- bare WC(0001), ending in W, ordered monolayer of the thiol C12H26S (R-SH → RS* + ½ H2, R = dodecyl), coverage 5.47 molecules nm⁻², 2 per surface cell: rev-vdW-DF2 (remark: not checked against measurements) reaction energy per molecule (from the uncoated surface and the gas, negative if favourable) -3.12 eV, reaction energy per area (from the uncoated surface and the gas, negative if favourable) -17.1 eV/nm², work function of the uncoated surface 5.11 eV
- unmodified RuAl (110) surface, ordered monolayer of the amine C4H11N (R-NH2 → RNH2*, R = butyl), coverage 3.19 molecules nm⁻², 2 per surface cell: rev-vdW-DF2 (remark: not checked against measurements; r2SCAN+rVV10's magnetism here may be an artefact) reaction energy per molecule (from the uncoated surface and the gas, negative if favourable) -1.38 eV, reaction energy per area (from the uncoated surface and the gas, negative if favourable) -4.4 eV/nm², work function of the uncoated surface 4.94 eV
- unmodified TiN (100) surface, ordered monolayer of the phosphonic acid C6H6F9O3P (R-PO(OH)2 → RPO3H* + ½ H2, R = 1H,1H,2H,2H-perfluorohexyl), coverage 3.2 molecules nm⁻², 2 per surface cell: optB88-vdW on rev-vdW-DF2 geometries (remark: not checked against measurements) reaction energy per molecule (from the uncoated surface and the gas, negative if favourable) -3.87 eV
- bare (100)-oriented copper surface, ordered monolayer of the carboxylic acid C13H23F3O2 (R-COOH → RCOO* + ½ H2, R = 12,12,12-trifluorododecyl), coverage 4.51 molecules nm⁻², 2 per surface cell: rev-vdW-DF2 (remark: not checked against measurements) reaction energy per molecule (from the uncoated surface and the gas, negative if favourable) -1.86 eV, reaction energy per area (from the uncoated surface and the gas, negative if favourable) -8.4 eV/nm², work function of the uncoated surface 4.81 eV
- bare (111)-oriented platinum surface, ordered monolayer of the sulfonic acid C4H10O3S (R-SO3H → RSO3* + ½ H2, R = butyl), coverage 5 molecules nm⁻², 1 per surface cell: BEEF-vdW on rev-vdW-DF2 geometries (remark: not checked against measurements; includes a rearrangement of the surface) reaction energy per molecule (from the uncoated surface and the gas, negative if favourable) -0.17 eV
- bare β-Mo2N(001), ordered monolayer of the carboxylic acid C19H38O2 (R-COOH → RCOO* + ½ H2, R = octadecyl), 5.54 molecules per nm², 1 per cell: r2SCAN+rVV10 on rev-vdW-DF2 geometries (remark: not checked against measurements; r2SCAN+rVV10's magnetism here may be an artefact; the uncoated surface has a lower, rebuilt form) reaction energy per molecule (from the uncoated surface and the gas, negative if favourable) -4.05 eV
- bare (111)-oriented rhodium surface, ordered monolayer of the alkyne C14H26 (R-C≡CH → RCC* + ½ H2, R = dodecyl), coverage 4.6 molecules nm⁻², 2 per surface cell: rev-vdW-DF2 (remark: not checked against measurements) reaction energy per molecule (from the uncoated surface and the gas, negative if favourable) -2.96 eV, reaction energy per area (from the uncoated surface and the gas, negative if favourable) -13.6 eV/nm², work function of the uncoated surface 5.46 eV
- 4H-SiC (0001) bearing a single OH on each uppermost Si atom, ordered monolayer of the aminosilane C10H12F5NSi (O-H* + R-SiMe2(NMe2) → O-SiMe2R* + HNMe2, R = pentafluorophenyl), coverage 2.44 molecules nm⁻², 1 per surface cell: r2SCAN+rVV10 on rev-vdW-DF2 geometries (remark: not checked against measurements; on the hexagonally stacked one of this polytype's two terraces) reaction energy per molecule (from the uncoated surface and the gas, negative if favourable) 0.13 eV
- bare (111)-oriented iridium surface, ordered monolayer of the amine C18H39N (R-NH2 → RNH2*, R = octadecyl), coverage 4.49 molecules nm⁻², 2 per surface cell: r2SCAN+rVV10 on rev-vdW-DF2 geometries (remark: not checked against measurements; a thicker slab probably binds a little more strongly) reaction energy per molecule (from the uncoated surface and the gas, negative if favourable) -2.68 eV
- bare (110)-oriented tungsten surface, ordered monolayer of the carboxylic acid C12H22O2 (R-COOH → RCOO* + ½ H2, R = undec-10-enyl), coverage 4.04 molecules nm⁻², 2 per surface cell: rev-vdW-DF2 (remark: not checked against measurements; a carboxylate has bent over, and binds through its carbon too) reaction energy per molecule (from the uncoated surface and the gas, negative if favourable) -3.00 eV, reaction energy per area (from the uncoated surface and the gas, negative if favourable) -12.1 eV/nm²
- bare Co(0001), ordered monolayer of the sulfonic acid C6H6O3S (R-SO3H → RSO3* + ½ H2, R = phenyl), 4.76 molecules per nm², 2 per cell: BEEF-vdW on rev-vdW-DF2 geometries (remark: not checked against measurements) reaction energy per molecule (from the uncoated surface and the gas, negative if favourable) -1.06 eV, work function of the uncoated surface 5.14 eV
- bare (0001)-oriented rhenium surface, ordered monolayer of the amine C8H19N (R-NH2 → RNH2*, R = octyl), coverage 3.81 molecules nm⁻², 1 per surface cell: rev-vdW-DF2 (remark: not checked against measurements) reaction energy per molecule (from the uncoated surface and the gas, negative if favourable) -1.67 eV, reaction energy per area (from the uncoated surface and the gas, negative if favourable) -6.4 eV/nm², work function of the uncoated surface 5.29 eV
- clean (001) surface of monoclinic ZrO₂, ordered monolayer of the carboxylic acid C9H18O2 (R-COOH → RCOO* + H*, R = octyl, H* on a surface anion), coverage 3.73 molecules nm⁻², 1 per surface cell: rev-vdW-DF2 (remark: not checked against measurements; the surface may rebuild to a lower form; includes a rearrangement of the surface) reaction energy per molecule (from the uncoated surface and the gas, negative if favourable) -2.82 eV, reaction energy per area (from the uncoated surface and the gas, negative if favourable) -10.5 eV/nm²
- bare Au(111), ordered monolayer of the carboxylic acid C12H24O3 (R-COOH → RCOO* + ½ H2, R = 11-hydroxyundecyl), 5.49 molecules per nm², 2 per cell: rev-vdW-DF2 (remark: not checked against measurements; without the herringbone reconstruction) reaction energy per molecule (from the uncoated surface and the gas, negative if favourable) -0.79 eV, reaction energy per area (from the uncoated surface and the gas, negative if favourable) -4.3 eV/nm², work function of the uncoated surface 5.47 eV
- bare (110)-oriented tantalum surface, ordered monolayer of the amine C4H11N (R-NH2 → RNH2*, R = butyl), coverage 4.35 molecules nm⁻², 1 per surface cell: r2SCAN+rVV10 on rev-vdW-DF2 geometries (remark: not checked against measurements) reaction energy per molecule (from the uncoated surface and the gas, negative if favourable) -1.35 eV, work function of the uncoated surface 5.01 eV
- bare (111)-oriented nickel surface, ordered monolayer of the thiol C6H6S (R-SH → RS* + ½ H2, R = phenyl), coverage 3.85 molecules nm⁻², 2 per surface cell: r2SCAN+rVV10 on rev-vdW-DF2 geometries (remark: not checked against measurements; a ring has leant over, and binds through its carbons) reaction energy per molecule (from the uncoated surface and the gas, negative if favourable) -2.22 eV